Calculated properties

hybrid DFT (HSE06) run on Ba3TeS2 (Immm) finished: calculated bandgap energy = 2.5 eV
DFT (r2SCAN) run on ZnInF₅ (C2/c) finished: average QTAIM charge of Zn = 1.55 e, average QTAIM charge of In = 2.23 e, average QTAIM charge of F = -0.76 e
r2SCAN+U run on Ra₂ZnPuO₆ (Immm) finished: calculated E_g^dir = 1.39 eV, calculated band gap with SOC = 1.23 eV
DFT (r2SCAN) run on RaBe2N2 (I4/mcm) finished: average Bader volume of Ra = 28.0 Å3, average Bader volume of Be = 1.8 Å3, average Bader volume of N = 19.9 Å3